Calculated properties

ordered Mg0.75Zn0.25O (space group P-6m2), 6 GPa / HSE06 / calculated band gap 4.3 eV
Hf4Ge4Se3S (space group I4mm) / LDA / calculated band gap 0.0 eV
Ti8Mo2NiPt (space group I4/mmm) / HSE03 / calculated band gap 0.0 eV
SnSi4Ge2C (space group Cm) / optPBE-vdW / calculated band gap 0.0 eV
YScIn2N4 (space group P4/mmm), +1.2% biaxial strain in the (001) plane / revM11 / calculated band gap 5.5 eV
Rb4AlGa3Si2Ge2 (space group Imm2) / GW (G0W0 from r2SCAN) / calculated band gap 0.2 eV
ZrTiAu (space group I4mm) / HSE06 / calculated band gap 0.0 eV
InGa4As4Sb (space group Cm) / HSE06 / calculated band gap 0.7 eV